Calculated properties

Task: estimate the PBEsol result for Si: the Si(001) surface with 1 N and 3 H added, structure e87e4b.
Answer: energy from the start -0.35 eV

Q: What does DFT-r2SCAN give for HfO2: monoclinic HfO2 with 3 H added, in charge state +1, structure 74d034?
A: The energy from the start is -0.22 eV.